- rhombohedral intermetallic Ru3Co2Ag5 (space group R-3m): MACE-MPA-0 (machine-learned potential) formation energy 0.8 eV per atom
- rhombohedral intermetallic PdAu2AgIn2 (space group R3m): PET-OMat-S (machine-learned potential) formation energy -0.1 eV per atom
- hexagonal intermetallic Mg3RuPd2Pb3 (space group P-62m): DFT (PBEsol) formation energy -0.2 eV per atom
- rhombohedral zinc aluminum tin oxide ZnAl2SnO6 (space group R3), R3 ordering, 23% unlike pairs: DFT (PBEsol) formation energy -2.3 eV per atom
- hexagonal Ti5Ge3O (space group P6_3/mcm): DFT (r2SCAN) formation energy -1.3 eV per atom
- tetragonal AgBaPSe4 (space group I-4): BLYP (remark: doubtful: it includes the strain energy of another functional's geometry) formation energy -0.7 eV per atom
- Co5AlSi4 (space group P4/mmm): PET-OMat-S (machine-learned potential) formation energy -0.5 eV per atom
- rhombohedral barium molybdenum oxide Ba3Mo2O9 (space group R-3m): WC (remark: doubtful: it includes the strain energy of another functional's geometry) formation energy -2.6 eV per atom
- orthorhombic intermetallic Ba2AgPd3Zn4 (space group C222): DFT (r2SCAN) formation energy -0.4 eV per atom
- trigonal intermetallic SrMgAg2Ga2 (space group P-3m1): DFT-LDA (remark: doubtful: it includes the strain energy of another functional's geometry) formation energy -0.3 eV per atom
- orthorhombic Al2GaInAg4S8 (space group Amm2): DFT (r2SCAN) formation energy -0.7 eV per atom
- trigonal lead cadmium tin selenide PbCdSnSe3 (space group P3m1): hybrid DFT (HSE06) formation energy -0.5 eV per atom
- cubic magnesium rhodium sulfide MgRh2S4 (space group Fd-3m): vdW-DF2 formation energy -0.9 eV per atom
- tetragonal copper selenide Cu4Se3 (space group I4_1/amd): DFT (PBEsol) formation energy 0.1 eV per atom
- tetragonal intermetallic WPd8 (space group I4/mmm): MACE-MPA-0 (machine-learned potential) formation energy -0.1 eV per atom
- cubic intermetallic Cr2Os (space group Fd-3m): OFR2 formation energy 0.0 eV per atom
- orthorhombic ZnCd2S2Se (space group Cmc2_1): MACE-MPA-0 (machine-learned potential) formation energy -0.7 eV per atom
- Cs2InBr4Cl (space group I4mm): PET-OMat-S (machine-learned potential) formation energy -1.6 eV per atom
- monoclinic La4GeAsSe2 (space group P2/m): DFT (PBEsol) formation energy -1.7 eV per atom
- orthorhombic intermetallic LaNi4Co (space group Cmmm): DFT (PBEsol) formation energy -0.2 eV per atom [observed: LaNi4Co (CaCu5 type, P6/mmm): formation enthalpy -0.2544 eV/atom (298 K)]
- In6PBi2Sb3 (space group Cm): vdW-DF-cx formation energy 0.0 eV per atom
- Ta2Si5C7 (space group R3m): DFT (PBEsol) formation energy 0.0 eV per atom
- Ag3BiSe4 (space group I-42m): WC (remark: doubtful: it includes the strain energy of another functional's geometry) formation energy 0.1 eV per atom
- orthorhombic calcium lead tin oxide CaPbSn2O6 (space group Pmm2): DFT (r2SCAN) formation energy -2.0 eV per atom
- CaLa2O4 (space group Cmcm): DFT (r2SCAN) formation energy -3.4 eV per atom
- tetragonal intermetallic LaPtAuCd2 (space group P4/nmm): DFT-LDA (remark: doubtful: it includes the strain energy of another functional's geometry) formation energy -0.5 eV per atom
- MnCrB8 (space group P2/m): hybrid DFT (HSE06) formation energy -0.1 eV per atom
- tetragonal zirconium silver silicide ZrAgSi2 (space group P4/nmm): hybrid DFT (HSE06) formation energy -0.4 eV per atom
- Mg4SnO5 (space group I4): vdW-DF-cx (remark: doubtful: it includes the strain energy of another functional's geometry) formation energy -2.4 eV per atom
- tetragonal intermetallic VMn2Sn (space group P4/mmm): DFT (r2SCAN) (remark: doubtful) formation energy -0.1 eV per atom
- tetragonal lithium uranium fluoride Li2UF8 (space group I4/mmm): hybrid DFT (HSE06) formation energy -3.2 eV per atom
- hexagonal cobalt iridium silicide CoIrSi (space group P6_3/mmc): MACE-MPA-0 (machine-learned potential) formation energy -0.4 eV per atom